Computed values

Calculations on MgAu2Bi [P4/mmm] with LDA yield a DOS within ~0.2 eV of EF of 0.321 states/eV per atom and a Fermi velocity averaged over the Fermi surface of 9.053 10⁵ m/s. With r2SCAN, we obtain for a neutral indium monovacancy (site 3 of 4) in In₃As₂Sb [Pmm2, orthorhombic] (24 atoms/cell) an average outward relaxation of the first-neighbor shell around the defect of -0.649 Å and a maximum atomic displacement in the host lattice of 2.366 Å. Calculations on V₄C₃Si [P6₃/mmc, hexagonal] with GFN1-xTB (tight binding) yield a stiffness matrix element C44 of 68.88 GPa and a Poisson's ratio (Hill) of 0.312. With mBEEF, we obtain for a (001) slab of BiAlO₃ (roughly 10 angstroms thick, using the ordered phase's crystallographic axes, outermost bismuth atoms replaced by lanthanum) an electron affinity of 2.4 eV. Calculations on SrMg3Cu [P21/m] with PBEsol yield a lowest zone-center optical phonon frequency (negative if imaginary) of 46.08 cm^-1. Calculations on a neutral V-on-Si antisite in Sr3VSi2O8 [P-3m1] (42-atom cell) with r2SCAN+D3(BJ)-ATM yield a net magnetic moment of the simulation cell (spin only) of 10 Bohr magnetons and a maximum local spin moment of 2.188 Bohr magnetons. With HSE06, we obtain for a zinc-on-copper substitution in Cu₂CdGeTe₄ [I4̄2m, tetragonal] (on 1 of 8 sublattice sites) (remark: doubtful: it includes the strain energy of another functional's geometry) a substitutional energy of 0.2 eV. With r2SCAN+D4, we obtain for a neutral As-on-P antisite (site 2 of 2) in La6As2P3S [C2/m] (36-atom cell) a DOS within ~0.4 eV of EF of 0.217 states/eV per atom. With HSE06, we obtain for a (1 0 0)-oriented surface of SrAgTaS₄ [P2₁/m, monoclinic] (t_film = 11.8 Å) a computed direct gap Eg,dir of 2.876 eV. With PBEsol, we obtain for a neutral oxygen monovacancy (site 2 of 2) in α-B₂O₃ [P3₁21, trigonal] (in the boron-rich limit, using a cell of 45 atoms) a ΔEf of 1.8 eV. With r2SCAN0, we obtain for a neutral Sb-on-Sc antisite (12-fold site) in Sc6WSb2 [P31m] (27-atom cell) (remark: doubtful) a computed widest band gap in the vicinity of the Fermi level of 1.055 eV and a computed gap between the highest occupied and lowest unoccupied levels of 1.055 eV. With TM, we obtain for the (100) surface of HfGa2 [Cmmm] (7.9 Å film) a vacuum work function of 4.3 eV.